First-principles data

formula; symmetry; case; theory; result; experimental value
CrZr4O8; P21212; -; r2SCAN; formation energy per atom -3.35 eV atom⁻¹; -
Cs3SrPtBi; Pmn21, No. 31; -; r2SCAN; compression modulus 15 GPa; -
Pt2MoO7; P21/c, No. 14; -; r2SCAN; total magnetic moment per atom 0.00 Bohr magnetons per atom; -
V2MoSe6; P63/mmc; -; vdW-DF-cx; formation energy per atom -0.72 eV atom⁻¹; -
MnCu2; I4/mmm, No. 139; -; r2SCAN; computed E_gap 0.00 eV; -
TiNiGe; R3m, No. 160; -; r2SCAN; "density 6.86 g/cc; cohesive energy 5.12 eV atom⁻¹; density of states at the Fermi level 0.089 per eV per atom"; TiNiGe (NiTiSi type, Pnma): density 7.11 g/cm³ (293 K, X-ray density, X-ray diffraction)
Li12MnO7; C2; -; r²SCAN+U; formation energy per atom -2.01 eV atom⁻¹; -
CaFeScO4; P21/m; -; r²SCAN+U; "maximum local magnetic moment 4.00 μ_B; saturation magnetisation μ_0M_s 0.00 T; energy of the lowest non-ferromagnetic order relative to the ferromagnetic state -52 meV per magnetic atom"; -
LiSr4CuNi2N4; Fmmm, No. 69; (102) slab, spin-restricted; r2SCAN; WF 2.87 eV; -
CoNi2; Pnma; -; r2SCAN; "shear modulus G 94 GPa; tensile modulus 248 GPa"; -
Ti2CO; R-3m, No. 166; -; r2SCAN; compression modulus 239 GPa; -
K2SnTe5; I4/mcm; -; r2SCAN; formation energy per atom -0.65 eV atom⁻¹; -